Calculated properties

We ran CHGNet 0.3.0 (machine-learned potential) on W₆Ta (space group C2/m) (-2.4% biaxial strain in the (001) plane) and found that its E_strain is 11.71 meV per atom and its mean in-plane normal stress in the tension-positive convention is -4.981 GPa.
When HgPb2Sn (space group Cm) is calculated with r²SCAN, the N(EF) is 0.498 states/eV per atom and the average Fermi velocity is 10.32 10⁵ m/s.
When ordered GaP₀.₆As₀.₄ (space group Cm) is calculated with GGA-PBEsol (remark: doubtful), the electron effective mass is 0.08 m0.
We ran GGA-PBEsol on WGeSi (space group C2/m) (+2.4% biaxial strain in the (010) plane, other dimensions held) and found that its density of states N(E) averaged over approximately EF ± 0.4 eV is 0.234 states/eV per atom, its E_strain is 24.86 meV per atom and its mean in-plane normal stress in the tension-positive convention is 10.98 GPa.
We ran HSE on SiGe (space group Imm2) and found that its computed direct gap Eg,dir is 1.058 eV.
We ran PW91 on K2YAgBr6 (space group Fm-3m) (remark: doubtful: it includes the strain energy of another functional's geometry) and found that its formation energy per atom is -1.63 eV per atom.
We ran GGA-PBE on Pb2HfGeN4 (space group Cm) (+3% uniaxial strain along [100]) and found that its cell parameter a is 10.06 Å, its unit cell dimension b is 5.969 Å, its unit cell dimension c is 5.452 Å, its crystal density is 8.779 g/cc, its average nearest-neighbor distance ⟨dNN⟩ is 2.037 Å and its shortest Hf–neighbor distance in the first coordination shell is 2.031 Å.
When GeVCSn (space group P4̄m2) (on the lattice of GeSiCSn) is calculated with GGA-PBEsol, the magnetic moment per atom is 0.07 Bohr magnetons per atom.
When KThCuS3 (space group Cmcm) is calculated with SevenNet-0 (machine-learned potential) (remark: without LO-TO splitting), the top zone-centre optical mode is 305 cm^-1.
When Sb₂GaP₃ (space group P3m1) is calculated with GGA-PBE, the volume is 30.1 Å^3/atom.
We ran r²SCAN on InSb₃Te₆ (space group R3m) (remark: doubtful) and found that its density of states N(E) averaged over approximately EF ± 0.2 eV is 0.057 states/eV per atom.
We ran MEAM (force field) on Ni₂Pt (space group I4/mmm) (+1.6% uniaxial strain along [110]) (remark: doubtful: it relaxed to a cell whose proportions differ from the given one's by over 8%) and found that its volume is 12.5 Å^3/atom.
We ran DFT-LDA on Ga₂InAs₂Sb (space group Imm2) (-1% biaxial strain in the (001) plane) and found that its volume is 25.5 Å^3/atom.
When GaAlAsSb (space group R3m) (+1.6% biaxial strain in the (0001) plane, other dimensions held) is calculated with MACE-MPA-0 (machine-learned potential), the min. optical phonon freq. at Γ (imag. as negative) is 55.91 cm^-1.
We ran LAK on ReFeS₄ (space group P2/m) (remark: doubtful: it includes the strain energy of another functional's geometry) and found that its formation energy per atom is -0.25 eV per atom.
We ran r²SCAN on 24R-SiC (space group R3m) and found that its formation energy per atom is -0.36 eV per atom. Experimentally, SiC (phase not stated) has a formation enthalpy of -65.3 kJ/mol (298 K, marked uncertain).